DFT results

At the r²SCAN level, Nb2V3Ni (space group P6_3/mmc, hexagonal) shows a real part ε_1 of the complex permittivity for 633 nm light of 1.1 and an imaginary relative permittivity (2nk) at 633 nm of 31.